Formula, Symmetry, Case, Theory, Remark, Result
Al(CH3)3(a) → Al(CH3)2(a) + CH3(a) on oxygen-precovered molybdenum (110) at 6.2 O nm⁻², -, 1.12 nm² cell, RPBE//rev-vdW-DF2, an adsorbed state may be short-lived, "forward barrier E_a,fwd, referenced to the adsorbed reactant 0.05 eV"
"Mg,W-codoped polar orthorhombic HfO2 (Pca2₁) with 3.12% Mg and 3.12% W on the cation sites", -, "stress-free, one quasi-random Hf30MgWO64 cell", HSE06 hybrid DFT, not checked against measurements, computed band-gap energy (counting any defect levels) 3.97 eV
amorphous In-Ga oxide (In:Ga = 1:2), -, "O atom (neighbours Ga at 1.81 Å (which has 4 O), Ga at 1.95 Å (5 O), In at 2.22 Å (6 O); 2.66 Å from the defect) at an O vacancy (charge 0; the missing O was bonded to 1 In and 3 Ga; nearest metals Ga at 1.6 Å, Ga at 1.7 Å, Ga at 2.3 Å, In at 2.7 Å and Ga at 3.2 Å)", LAK on r2SCAN geometries, "such values missed their lab check; a learned potential made the glass; the sign means little, as η is near 1", C_Q (e²qQ/h) of ¹⁷O -3.95 MHz; EFG asymmetry parameter η 0.87
5-layer MoSe2 stack with AbA CaC AbA BcB CaC stacking, -, "sites lettered from the bottom, anions in capitals", rev-vdW-DF2, not checked against measurements, computed band-gap energy 0.88 eV
"hydroxylated monoclinic ZrO2(-111), with 4.5 bridging OH per nm²", -, "reaction O-H* + HfCp(NMe2)3 → O-Hf(C5H5)(NMe2)2* + HNMe2 (first ligand exchange), 1.33 nm² cell", r2SCAN+rVV10, -, "change in zero-point energy from the adsorbed initial state to the transition state -0.10 eV; ΔE_ZPE of the TS, referenced to infinitely separated reactants -0.11 eV; ZPE(separated products) − ZPE(separated reactants) 0.00 eV"
MgO, Fm-3m, "Nb on Mg's site, charge +2, spin 1/2, about D4h symmetry, nucleus: Mg with 6 O at 2.05 to 2.15 Å, 3.04 Å from the atom with the most spin, mean of 4 alike", r2SCAN on HSE06 geometries, the isotropic part lacks core polarization, A_iso(²⁵Mg) -1.08 MHz; b(²⁵Mg) = (A∥ − a)/2 -0.13 MHz
wurtzite aluminum nitride, -, "Zn_Al-Be_Al, charge +1, spin 3/2, about Cs symmetry, nucleus: Al with 4 N at 1.87 to 1.90 Å, 1.89 Å from the atom with the most spin, mean of 2 alike", DD-PBE0 on HSE06 geometries, "a lower, rearranged state exists; a state with opposed spins is lower; the ground state is unsure", quadrupole coupling constant C_Q(²⁷Al) 4.82 MHz; integrated spin magnetization in the atom's Voronoi volume -0.002 electrons
beta-Si3N4, P63/m, "Ti on Si's site next to a vacancy of N, on the N site with 3 Si neighbours at a mean 1.73 Å, net spin 0 μB at charge +1 and 1 μB at charge 0", DD-r2SCAN, "such barriers missed their lab check, and real ones can be far lower", "height of the crossing point above the initial-state minimum in the configuration coordinate diagram, hole capture at q = 0 0.72 eV; activation barrier for capture of a hole at charge 0, Marcus model 0.67 eV"
bixbyite indium oxide, -, "Ti_In-Mg_In, charge +1, spin 1/2, on the In site with 6 O at a mean 2.18 Å and the In site with 6 O at a mean 2.19 Å, about C1 symmetry, nucleus: Ti with 6 O at 1.93 to 2.06 Å, part of the defect, 1.93 Å from the atom with the most spin", PBEsol on HSE06 geometries, "a lower, rearranged state exists", integrated spin magnetization in the atom's Voronoi volume -0.038 electrons
restructured C54 TiSi2(001) with 5.1 I nm⁻² adsorbed on the initially bare surface, -, "reaction HI(g) → I(surface) + 1/2 H2(g), 1.57 nm² cell", rev-vdW-DF2//r2SCAN+rVV10, "not checked against measurements; a rebuilt layer, which a real surface needn't reach", mean reaction energy between zero coverage and this coverage -2.02 eV
β-Ga2O3 (010) surface without adsorbates, -, "C atom (in C4H10Al; bonded to 3 H and C; 2.5 Å above the adsorbate-free surface's top heavy atom) of reacted AlEt3 (split into C4H10Al (on Ga and O) and C2H5 (on Ga)), coverage 0.73 per nm²", PBEsol ΔSCF on r2SCAN+rVV10 geometries, "not checked against measurements; the surface is metastable, as it has a lower form; other products may be lower", ΔE_B(C 1s) relative to C bound to 3 H and C in the free Al(C2H5)3 molecule -0.31 eV
5-layer stack of InSe in AbbA BccB AbbA BccB CaaC stacking, -, "sites lettered from the bottom, anions in capitals", optB86b-vdW, not checked against measurements; sensitive to the choice of valence shells, interlayer E_bind (per interface) 18.83 meV Å⁻²
zinc-blende ZnS, F-43m, "N migration by the vacancy mechanism, path: the lowest for long-range travel, on S's site, paired with a vacancy of S, charge +1", r2SCAN meta-GGA, not checked against measurements, "activation energy for migration under hydrostatic strain, volume change +1.5% 2.749 eV; diffusion barrier with +2% equibiaxial strain applied in the (001) plane (most favourable orientation) 2.457 eV; diffusion barrier for the most favourable orientation under uniaxial [110] loading, strain -1% 2.712 eV; diffusion barrier for the most favourable orientation under uniaxial [110] loading, strain +1% 2.726 eV"
gaseous SnMe2(OH)2, -, name: dihydroxodimethyltin, binary-encounter-Bethe (BEB) theory on Hartree-Fock orbitals with an ωB97M-V threshold, this method missed its lab check, maximum total electron ionization cross section σ_max 12.6 Å²
amorphous ternary oxide containing gallium and zinc in a mole ratio of 1 to 2, -, "O atom (neighbours Zn at 1.88 Å (which has 4 O), Zn at 1.98 Å (2 O), Zn at 2.01 Å (4 O), Zn at 2.12 Å (4 O); 3.12 Å from the defect) at an O vacancy with one H 2.6 Å away (charge -1; as H on metal; the missing O was bonded to 4 Zn; the metals nearest to the vacant site are Zn at 1.5 Å, Zn at 1.6 Å, Zn at 1.8 Å, Zn at 2.1 Å and Zn at 3.5 Å)", LAK on r2SCAN geometries, "such values missed their lab check; a learned potential made the glass; metals trap two of the electrons, and in HSE06 such forms are almost never as stable as charge +1; the sign means little, as η is near 1", C_Q (e²qQ/h) of ¹⁷O 1.14 MHz; EFG asymmetry parameter η 0.83
gaseous MgCpPh, -, name: (cyclopentadienyl)(phenyl)magnesium, G0W0@ωB97X-D3(BJ)//ωB97X-D3(BJ), not checked against measurements, "E_B of occupied level 8 (numbered from the HOMO, degenerate levels grouped) 13.7 eV; E_B of occupied level 9 (numbered from the HOMO, degenerate levels grouped) 13.9 eV; E_B of occupied level 10 (numbered from the HOMO, degenerate levels grouped) 14.3 eV; E_B of occupied level 11 (numbered from the HOMO, degenerate levels grouped) 14.9 eV; E_B of occupied level 12 (numbered from the HOMO, degenerate levels grouped) 16.6 eV; E_B of occupied level 13 (numbered from the HOMO, degenerate levels grouped) 17.7 eV"